Calculated properties

Task: estimate the r2SCAN result for substitutional C on the Si site near the SiO2/4H-SiC(11-20) interface (site in the amorphous SiO2 film, 2.0 Å off interface 2, bonds to 1 carbon and 3 oxygen) (remark: one site in one model; one charge is only metastable; not converged with the cell's size; the same calculation in HSE06 missed its lab check).
Answer: transition level above valence band of 4H-SiC (0/-2) 2.66 eV